First-principles data

| formula | system | method | remark | activation barrier from the separately adsorbed reactants [eV] |
|---|---|---|---|---|
| reaction Ir(EtCp)(cod)* + O* → Ir(EtCp)* + cyclo[CH(O)CH2CH2CHCHCH2CH2CH]* on Ir(211) precovered with 7.7 O per nm² | 1.82 nm² cell, cod: 1,5-cyclooctadiene | r2SCAN+rVV10//rev-vdW-DF2 | the same calculation in rev-vdW-DF2 missed its lab check on clean surfaces' barriers; the path may rise further; only an estimate, as no saddle converged; further bonds break past the saddle | 3.18 |